Within r²SCAN, a (1 0 0) slab of Sc<sub>5</sub>Co (#12) (5.1 Å slab) is found to have a specific surface energy of 1.18 J/m².

Within LDA, nickel-site palladium (PdNi) in Ni<sub>3</sub>C (#182) (1 in every 18 substituted) (remark: doubtful: it includes the strain energy of another functional's geometry) is found to have a ΔE<sub>sub</sub> of 0.54 eV.

Within GGA-PBEsol, a (0 0 1) slab of YCo<sub>2</sub>In (#51) (21.2 Å slab) is found to have a computed VBM–CBM gap of 0.00 eV.

Oxygen-site selenium (SeO) (site 2 of 3) in ordered Hg<sub>0.25</sub>Zn<sub>0.75</sub>O (#31) (1 in every 16 substituted) was studied in r²SCAN, where its lattice parameter a equals 6.798 Å, its lattice parameter b equals 5.789 Å, its unit cell dimension c equals 5.502 Å, its mean distance between the dopant and its 3 nearest neighbours equals 2.398 Å and its volumetric strain based on volume per atom equals 3.698 %.

Within MACE-MPA-0 (machine-learned potential), B<sub>3</sub>AlNAsP<sub>2</sub> (#6) is found to have an atomic volume of 12.3 Å^3/atom.

A film, in (100) orientation, of Fe<sub>10</sub>Si (thickness ≈ 10 Å, Co substituted for the outermost Fe) was studied in GGA-PBEsol, where its mean nearest-neighbour (NN) spacing equals 2.367 Å, its thickness excluding van der Waals radii equals 9.275 Å and its distance from a substituent to the closest unsubstituted atom of the slab equals 2.277 Å.

Hf2ZrTiN4 (R-3m) was studied in GGA-PBEsol, where its computed VBM–CBM gap equals 0.00 eV.

Within WC, B1 ZnS is found to have an electronic density of states near the Fermi level (within about 0.4 eV) of 0.310 states/eV per atom.

Within GGA-PBEsol, magnesium-site bismuth (BiMg) in MgSc<sub>2</sub>MoO<sub>6</sub> (#146) (1 in every 4 substituted) is found to have a M<sub>tot</sub> per cell of 9 μB and a highest spin magnetic moment among all atomic sites of 1.429 μB.

Within GGA-PBEsol, neutral molybdenum on the tantalum site (MoTa) (next to 2 Mo and 6 W) in Ta<sub>3</sub>W<sub>3</sub>Mo<sub>2</sub> (#2) (simulation box of 32 atoms) is found to have an electronic density of states near the Fermi level (within about 0.4 eV) of 0.480 states/eV per atom.

Within GGA-PBEsol, As substituting for Au in Ni2AuSn4 (R-3m) (1 in 4) is found to have an electronic density of states near the Fermi level (within about 0.4 eV) of 0.389 states/eV per atom.

A (11-20) slab of MgYbGa<sub>4</sub> (#187) (8.7 Å slab) was studied in HSE06, where its workfunction equals 3.97 eV.